- FeCoTe₂, two-dimensional (2D) nanosheet, biaxial strain ε_∥ = +2.25%: PBEsol (remark: doubtful) mean nearest-neighbour distance 2.466 Å, distance between the outermost atomic planes 3.088 Å, shortest center-to-vertex distance in the Fe coordination polyhedron 2.466 Å, distance from Fe to its farthest first-shell neighbor 2.720 Å